Calculated properties

compound, space group, theory, result
trigonal In3Ba9N2, P-3m1, DFT (r2SCAN), Ba 5p orbital occupancy per atom 6.0; occupied Ba 5p band center relative to the Fermi level -14.00 eV; In 5s orbital occupancy per atom 1.7; occupied In 5s band center relative to the Fermi level -4.68 eV; In 5p orbital occupancy per atom 3.1; occupied In 5p band center relative to the Fermi level -0.58 eV
monoclinic Ga2Te2S, Cc, r2SCAN+rVV10, Ga 4s orbital occupancy per atom 1.1; barycentre of the filled part of the Ga 4s band referenced to the valence band edge Ev -7.79 eV; Ga 4p orbital occupancy per atom 1.8; Te 5s orbital occupancy per atom 1.7; barycentre of the filled part of the Te 5s band referenced to the valence band edge Ev -11.32 eV; Te 5p orbital occupancy per atom 4.2
La2MgIr3Al4, P-4m2, DFT (r2SCAN), Al 3p orbital occupancy per atom 2.2; occupied Al 3p band center relative to the Fermi level -3.11 eV
monoclinic MgMnTiP3O12, Cc, r2SCAN+U, Mn 3d orbital occupancy per atom 4.8; barycentre of the filled part of the Mn 3d band referenced to the valence band edge Ev -3.85 eV; Ti 3d orbital occupancy per atom 1.9; barycentre of the filled part of the Ti 3d band referenced to the valence band edge Ev -5.08 eV; P 3p orbital occupancy per atom 1.0; barycentre of the filled part of the P 3p band referenced to the valence band edge Ev -6.30 eV